{"formula": "gaseous CoI⁺", "case": "quartet, cation of: cobalt monoiodide", "xc": "ωB97X-D3(BJ)", "energy of zero-point vibrations [eV]": 0.019, "harmonic wavenumber (ωe) [cm-1]": 301}
{"formula": "gaseous Sb(OH)3", "case": "name: trihydroxoantimony", "xc": "ωB97M-V//ωB97X-D3(BJ)", "remark": "not checked against measurements", "vertical ionization potential [eV]": 10.47, "adiabatic ionization energy (AIE) [eV]": 9.79, "adiabatic electron affinity [eV]": 0.17, "first VDE of the corresponding monoanion [eV]": 1.95}
{"formula": "antipolar orthorhombic (Pbca) ZrO2 with Sc on 3.12% of the cation sites and Ta on 3.12% of the cation sites", "case": "stress-free, one quasi-random Zr30ScTaO64 cell", "xc": "DFT-PBEsol", "remark": "not checked against measurements", "energy referenced to the polar Pca21 structure [meV per formula unit]": -11.4}
{"formula": "NiSi", "sg": "Pnma", "case": "cleavage on the (101) plane, MnP-type structure, axes b < a < c, cut between atomic planes 0.71 Å apart, with Si outermost on both sides", "xc": "DFT-r2SCAN", "cleavage stress σ at an opening of 0.15 Å (unrelaxed) [GPa]": 17.0, "cleavage stress σ at an opening of 0.3 Å (unrelaxed) [GPa]": 26.3, "cleavage stress σ at an opening of 0.45 Å (unrelaxed) [GPa]": 31.1, "cleavage stress σ at an opening of 0.6 Å (unrelaxed) [GPa]": 32.1, "cleavage stress σ at an opening of 0.8 Å (unrelaxed) [GPa]": 30.1, "cleavage stress σ at an opening of 1.05 Å (unrelaxed) [GPa]": 24.6}
{"formula": "BH₂Cl/Ni(111)", "xc": "RPBE//rev-vdW-DF2", "remark": "the same calculation in rev-vdW-DF2 missed its lab check on binding energies", "harmonic ΔG_ads at 200 °C, 10 Pa [eV]": 0.20, "harmonic ΔG_ads at 300 °C, 10 Pa [eV]": 0.46, "harmonic ΔG_ads at 400 °C, 10 Pa [eV]": 0.72}
{"formula": "bond cleavage in gaseous Si(O)H⁻ yielding SiH⁻ and a neutral O atom", "xc": "ωB97M-V//ωB97X-D3(BJ)", "remark": "not checked against measurements", "E_diss at 0 K [eV]": 6.87}
{"formula": "RuO4 adsorbed on bare α-MoO3(010)", "case": "coverage 0.77 per nm², intact", "xc": "rev-vdW-DF2//r2SCAN+rVV10", "remark": "not checked against measurements", "ΔE_ads (negative means binding) [eV]": -0.23}
{"formula": "Ti-doped polar orthorhombic ZrO₂ (Pca2₁) with Ti on 6.25% of cation sites", "case": "(001) film at -1% biaxial strain, one quasi-random Zr30Ti2O64 cell, uniform polarization reversal with the polar and spacer layers swapping roles", "xc": "r2SCAN+rVV10", "average displacement of the anions with respect to the cations [Å]": 0.587, "effective anion charge averaged over the switching path [e]": -2.01}
{"formula": "diamond cubic elemental silicon", "case": "S_Si-Oᵢ, charge +2, atom: S with 4 Si at 2.33 to 2.47 Å and 1 O at 2.84 Å, part of the defect", "xc": "PBEsol ΔSCF on r2SCAN geometries", "remark": "such values missed their lab check, which had only other elements; one k-point can split like atoms by about 0.3 eV; less sure, as charge may have moved towards the hole", "S 2p core-level shift with respect to S_Si in the 0 charge state [eV]": 1.20}
{"formula": "HCOO adsorbed on Rh(111) precovered with 6.0 CO per nm²", "case": "1.01 nm² cell", "xc": "rev-vdW-DF2", "remark": "this method missed its lab check on clean surfaces", "ΔEf (vs. H₂O(g), CH₄(g), H₂(g)) [eV]": 1.09, "change in adsorption energy relative to the clean surface (positive = weaker binding) [eV]": -0.04}
{"formula": "cubic wolfram", "sg": "Im-3m", "case": "freestanding 0.67-nm-thick (110)-oriented thin film, 3 atomic layers, with 7 O atoms/nm² adsorbed in an ordered layer on the top face, 300 K, current along [1-1-1]", "xc": "RPBE on rescaled r2SCAN geometries", "remark": "not checked against measurements", "ballistic electrical conductance per unit width with a rigid -0.2 eV shift of the Fermi level [G₀/nm]": 8.24, "ballistic electrical conductance per unit width with a rigid -0.1 eV shift of the Fermi level [G₀/nm]": 7.94, "ballistic electrical conductance per unit width with a rigid +0.1 eV shift of the Fermi level [G₀/nm]": 8.49, "ballistic electrical conductance per unit width with a rigid +0.2 eV shift of the Fermi level [G₀/nm]": 8.96}
{"formula": "amorphous mixed oxide of indium, gallium and zinc in the atomic proportions 10:1:1", "case": "O atom (bonded to 4 In; 2.70 Å from the defect) at interstitial H (charge -1; as a hydroxyl; nearest metals In at 2.4 Å, In at 2.5 Å, In at 2.5 Å, In at 2.6 Å and In at 3.1 Å)", "xc": "LAK on r2SCAN geometries", "remark": "such values missed their lab check; a learned potential made the glass; it may ionize in a larger cell; metals trap two of the electrons, and in HSE06 such forms are almost never as stable as charge +1; includes a lasting rearrangement of the glass", "¹⁷O quadrupolar coupling constant C_Q [MHz]": 1.86}